formula; space group; case; theory; work function φ [eV]
W2B; I4/mcm; (211) surface; r²SCAN; 4.79
YZr4Ru5; No. 166; (0001) surface plane; r²SCAN; 2.97
TiV4W; C2/m; (011) surface; r²SCAN; 3.66
A15 trimolybdenum silicide; -; (100) surface plane; PBEsol; 4.44
Cu2Si; No. 189; (10-10) surface plane; r²SCAN; 4.77
SrIn2; P63/mmc; (10-12) surface; r²SCAN+rVV10; 3.20
Ti5Ge4; No. 62; (121) surface plane; r²SCAN; 4.35
6R-calcium digermanide; -; (10-14) surface plane; r²SCAN+rVV10; 4.00
La5Ge6; No. 65; (131) surface plane; r²SCAN; 3.28
La5Te7; No. 2; (-112) surface plane; r²SCAN+rVV10; 3.46
Co2Ni13; No. 2; (03-1) surface plane; r²SCAN; 4.92
B2 TaRu; No. 221; (110) surface plane; r²SCAN; 4.47
Laves phase Ti2Ni3Si; -; (11-20) surface plane, NSP calculation; PBEsol; 4.54
SrTh2As3; No. 71; (010) surface plane; r²SCAN+rVV10; 2.89
ZrFeSb; No. 216; (210) surface plane; r²SCAN; 3.77
Fe3Ni12Ge; No. 229; (111) surface plane; r²SCAN; 5.03
Hf5TaGe4; No. 83; (111) surface plane; r²SCAN; 4.23
Nb6OsPd; No. 200; (110) surface plane; r²SCAN; 3.91
Nb2CuSi2; No. 71; (112) surface plane; r²SCAN; 4.53
ScAg2; I4/mmm; (001) surface; r²SCAN+rVV10; 4.52
SrRh3Zn2; No. 191; (10-10) surface plane; r²SCAN+rVV10; 2.67
TlCu4Se3; P4/mmm; (103) surface; PBEsol; 4.58
Er2CuAl; No. 123; (102) surface plane; r²SCAN+rVV10; 3.59
SrZnIn3; No. 107; (100) surface plane; r²SCAN; 3.79